[HSE06] orthorhombic La3InTe6 (Cmc21), (111)-oriented surface, outermost layer Te, subsurface In, from the bulk band edges: E_vac − E_VBM = 5.3 eV
[r2SCAN] tetragonal ZnBeO2 (I-42d), (110)-oriented surface, outermost layer O, subsurface ZnBe, from the bulk band edges: E_vac − E_VBM = 6.6 eV
[HSE06] monoclinic ordered MgSnAs0.5P1.5 (C2), (11-1)-oriented surface, outermost layer MgSnAsP, subsurface MgSnP2, from the bulk band edges: E_vac − E_VBM = 5.7 eV
[HSE06] CaP4 (P21/c), (001) surface, ending in half a plane of P over P and P, from the bulk band edges: E_vac − E_VBM = 5.5 eV
[r2SCAN] orthorhombic Mg4(CN2)N2 (Pnma), (001)-oriented surface, outermost layer Mg, subsurface N, from the bulk band edges: E_vac − E_VBM = 3.5 eV
[r2SCAN+rVV10] tetragonal In4GeSb2Te (I-42m), (001)-oriented surface, outermost layer a half-occupied layer of Sb, subsurface 2 In, from the bulk band edges: E_vac − E_VBM = 4.8 eV
[HSE06] hexagonal BaZn(CO3)F2 (P63/m), (10-12)-oriented surface, outermost layer F, subsurface O, from the bulk band edges: E_vac − E_VBM = 8.7 eV
[r2SCAN] orthorhombic Bi2TeO6 (Cmce), (001)-oriented surface, outermost layer a half-occupied layer of O, subsurface O, from the bulk band edges: E_vac − E_VBM = 7.2 eV
[r2SCAN] monoclinic Na2RuO3 (C2/c), (111)-oriented surface, outermost layer O, subsurface O and Na3Ru, from the bulk band edges: E_vac − E_VBM = 3.6 eV
[HSE06] monoclinic Al2Ge2O7 (C2/c), (11-1)-oriented surface, outermost layer 2 O, subsurface AlO, from the bulk band edges: E_vac − E_VBM = 9.0 eV
[HSE06] Y2Be2GeO7 (P-421m), (101) surface, ending in Y over O, from the bulk band edges: E_vac − E_VBM = 7.5 eV
[r2SCAN] cubic LaY3O6 (Ia-3), (110)-oriented surface, outermost layer YO, subsurface O and Y2O2, from the bulk band edges: E_vac − E_VBM = 5.1 eV